Calculated properties

transition-state theory on optB88-vdW//r2SCAN+rVV10 predicts that (1-ethyl-1,4-cyclohexadiene)(ethylbenzene)ruthenium adsorbed on a full inhibitor layer of trimethoxy(propyl)silane (bound by Si(nPr)(OMe)3 + H* → SiC5H13O2* + CH4O; 2.8 per nm²) on a-SiO$_2$ (4.1 OH/nm²) (1.45 nm² periodic slab model) (remark: not checked against measurements; crowded by its periodic images; one patch of a glass that a learned potential made; the slab has a lower form; with estimated vibrations) has a log10 of the rate constant of molecular desorption in s⁻¹ (150 °C) of 9.6, a log10 of the rate constant of molecular desorption in s⁻¹ (250 °C) of 11.4 and a log10 of the rate constant of molecular desorption in s⁻¹ (350 °C) of 12.6.